a-In-Ga-O (cation ratio In:Ga = 1:5), O atom (bonded to 1 In and 2 Ga at 1.85 to 2.15 Å), pristine, quenched model 7 by LAK on r2SCAN geometries (remark: such values missed their lab check; a learned potential made the glass) -> ¹⁷O quadrupole coupling constant (C_Q) 3.92 MHz
amorphous phase of In-Ga-Zn-O with 1:4:1 cation stoichiometry, O atom (bonded to 1 In, 1 Ga and 1 Zn at 1.83 to 2.05 Å), pristine, quenched model 8 by LAK on r2SCAN geometries (remark: such values missed their lab check; a learned potential made the glass) -> ¹⁷O quadrupole coupling constant (C_Q) 4.48 MHz
amorphous phase of In-Ga-Zn-O with 3:2:1 cation stoichiometry, O atom (bonded to 2 Ga and 1 Zn; 2.97 Å from the defect) at interstitial H (charge -1; as H on metal; nearest metals Zn at 1.8 Å, In at 1.9 Å, Ga at 2.6 Å, Ga at 3.0 Å and In at 3.0 Å) by DFT-r2SCAN (remark: such values missed their lab check; a learned potential made the glass; usually not the lowest form at this charge) -> ¹⁷O quadrupole coupling constant (C_Q) 5.64 MHz, η (EFG) 0.39
amorphous In-Ga oxide (In:Ga = 1:2), O atom (bonded to 1 In and 2 Ga; 2.81 Å from the defect) at an O vacancy with one H 2.3 Å away (charge -1; as H on metal; the missing O was bonded to 1 In and 3 Ga; the metals nearest to the vacant site are Ga at 1.6 Å, Ga at 1.7 Å, Ga at 2.3 Å, In at 2.7 Å and Ga at 3.3 Å) by LAK on r2SCAN geometries (remark: such values missed their lab check; a learned potential made the glass; metals trap two of the electrons, and in HSE06 such forms are almost never as stable as charge +1) -> ¹⁷O quadrupole coupling constant (C_Q) 5.43 MHz